compound & space group & theory & shear modulus μ [GPa] & elastic modulus (E) [GPa] \\
\hline
NbMo5 & Cmmm, No. 65 & DFT (r2SCAN) & 114 & 298 \\
GeAs2 & Pbam & r2SCAN+D4 & 17 & 43 \\
CuIr2Te4 & Fd-3m, No. 227 & DFT (r2SCAN) & 30 & 80 \\
α-La2WO6 & - & DFT (r2SCAN) & 49 & 131 \\
BeSnAsP & I212121 & DFT (r2SCAN) & 51 & 123 \\
Ca3Co4Ge4 & I-43m & DFT (r2SCAN) & 47 & 119 \\
rock salt ZrSe & Fm-3m, No. 225 & r2SCAN+rVV10 & 40 & 107 \\
CuSc5Se4 & I4/m & DFT (r2SCAN) & 51 & 126 \\
Gd2AsO5 & P4/n, No. 85 & DFT (r2SCAN) & 76 & 194 \\
Sr6Nb2O11 & P1, No. 1 & DFT (r2SCAN) & 49 & 127 \\
Tl2CuAsO4 & P21, No. 4 & r2SCAN+U+rVV10 & 11 & 31 \\
Sc3Rh5Si2 & P4/mbm, No. 127 & DFT (r2SCAN) & 85 & 219 \\
SmIrSb & Pnma, No. 62 & DFT (r2SCAN) & 53 & 141 \\
Li3CuO3 & P42/mnm, No. 136 & r2SCAN+U & 37 & 98 \\
Sr3Al2P4 & C2/c, No. 15 & r2SCAN+rVV10 & 34 & 86 \\
MgBe2P2 & P-3m1 & r2SCAN+rVV10 & 65 & 159 \\